GGA-PBE gives Gd2ZnIn (Fm-3m) a largest atomic moment of 7.14 μB, a magnetisation of 1.68 T, a size of the spin polarisation at Fermi level of 13 % and a lead of parallel spins over the best other order of 19 meV per magnetic atom. r2SCAN+rVV10 predicts that Rb2TeSe4 (C2/m) (remark: without LO-TO splitting) has a highest zone-center phonon of 256 cm-1. HSE06 gives TlInF4 (Pmma) a formation energy of -2.37 eV/atom. r2SCAN+U gives Ga2VO4(PO4) (C2) a calculated least direct gap of 3.92 eV. r2SCAN+U predicts that FeBrF2 (C2221) has a largest atomic moment of 3.93 μB, a magnetisation of 0.00 T and a lead of parallel spins over the best other order of -111 meV per magnetic atom. r²SCAN gives Sc3Zr2In3 (P6_3/mcm) a magnetic moment of 0.00 μB/atom. r2SCAN+rVV10 gives rock-salt SnAs (Fm-3m) a volume of 23.4 Å³/atom. rev-vdW-DF2 gives BiInTe3 (P3m1) a volume of 36.6 Å³/atom. r2SCAN+U gives Ni3Pd2Cl10 (C2/m) a volume of 22.0 Å³/atom. GGA-PBE gives TiVNi2Ga2 (P6_3/mmc) a density of 7.27 g/cm³, an energy above competing phases of 35 meV/atom, a cohesive energy of 4.64 eV/atom and a states at Fermi level of 0.80 per eV per atom. r²SCAN gives Rb2HfF6 (P-3m1) a magnetic moment of 0.00 μB/atom. vdW-DF3-opt2 gives cubic potassium hexabromostannate a formation energy of -1.19 eV/atom. As measured, K2SnBr6 (phase not stated) has a formation enthalpy of -1218 kJ/mol (298 K). GGA-PBE gives MgGa4 (I4/m) a shear modulus of 6 GPa and a Young's modulus of 17 GPa. GGA-PBE predicts that KZn2Si2 (I4/mmm) has a calculated band gap of 0.00 eV. r²SCAN gives KMo2F7 (P2/m) a largest atomic moment of 1.09 μB, a magnetisation of 0.00 T and a lead of parallel spins over the best other order of -170.2 meV per magnetic atom. r2SCAN+U predicts that manganese(II) chloride (P4_2/mnm) has a largest atomic moment of 4.49 μB, a magnetisation of 0.00 T and a lead of parallel spins over the best other order of -29 meV per magnetic atom.